Computed values

| crystal | case | method | remark | result |
|---|---|---|---|---|
| Au/InP junction, Au(001) on InP(001), with Te_P at the interface | 1.43 × 10¹⁴ atoms per square centimeter | r²SCAN | the Fermi level reaches a band edge; a lone dopant may differ; an idealized interface; this method failed its lab check on Si and Ge | electron Schottky barrier height 0.03 eV; hole Schottky barrier height 1.00 eV |
| hexagonal NbN (10-10) on top of trigonal TiS2 (0001) | - | r²SCAN+rVV10 with HSE06 band edges | this method failed a lab check: a barrier's change between two metals on one substrate | n-type SBH 0.34 eV; p-type SBH 0.28 eV |